Simulation summary

We ran r2SCAN on SnAc2O (132) in Cmcm, no. 63 and found that its workfunction is 2.67 eV.
We ran r2SCAN+rVV10 on the (0001) surface of SnV2I6 in R3m and found that its surface formation energy is 0.11 J/m2.
When aurous iodide (100) in Cmcm, no. 63 is calculated with r2SCAN+rVV10, the surface formation energy is 0.17 J/m2.
When Na5Mo2O8(OH)·H2O in P21/m is calculated with r2SCAN, the self-trapping energy EST of a hole is 1.53 eV, the self-trapped hole level depth is 3.45 eV and the energy level above the VBM of a hole self-trapped on O is 3.45 eV.
We ran r2SCAN on Ni2VTa3 (131) in Fmm2, no. 42 and found that its surface formation energy is 2.65 J/m2.
We ran r2SCAN on the (21-31) surface of MgCo3B2 in P6/mmm (no spin) and found that its surface formation energy is 2.56 J/m2.
We ran r2SCAN+U on LaBi8Fe7(BO3)16 in R-3 and found that its bulk modulus K is 144 GPa.
When NiBi2O4 in P4/ncc, no. 130 is calculated with HSE06, the computed band-gap energy is 2.25 eV.
We ran r2SCAN on Ba3BO3P in P63/mmc, no. 194 and found that its r2SCAN electronic dielectric constant is 4.69.
When CuGeSi3As3 in Pmn21 is calculated with r2SCAN, the shear modulus G is 52 GPa and the elastic modulus is 129 GPa.
We ran r2SCAN+rVV10 on Cd2HgTe3 in Cc, no. 9 and found that its density is 6.45 g/cm³, its E_compound − E_competing phases is 4 meV per atom and its E_coh is 2.20 eV/atom.
When LaCa5Ge3 in Imm2, no. 44 is calculated with r2SCAN, the maximum on-site magnetic moment is 0.03 μB, the Js is 0.01 T and the absolute DOS spin polarization at EF is 7 %.
When MnBa2O3 in Pnma, no. 62 is calculated with r2SCAN, the maximum on-site magnetic moment is 3.81 μB, the Js is 0.00 T and the energy advantage of parallel spin alignment over the best alternative arrangement is -49 meV per magnetic atom.
When TlNi14Nb4Te2 in I4/mmm, no. 139 is calculated with r2SCAN, the net spin moment is 0.00 μ_B/atom.
When Al4NiBeO8 (01-15) in R-3m, no. 166 is calculated with r2SCAN+U (remark: may be polar), the surface formation energy is 2.21 J/m2.
We ran r2SCAN on NbHf6GdO16 in P1, no. 1 and found that its bulk modulus K is 173 GPa.